With RPBE, we obtain for the (01-14) surface of La6AuTe5 (P-3m1) (remark: on (01−14), next to Au and La) a final-state energy EFS for H2 dissociation (adjacent fragments, RPBE) of -0.21 eV.
With RPBE, we obtain for a Sc6Mg6ReAu11Sn12(100) slab (Pm) (remark: on the first side of (100), nearest to Au and Sn) a final-state energy EFS for H2 dissociation (adjacent fragments, RPBE) of 0.07 eV.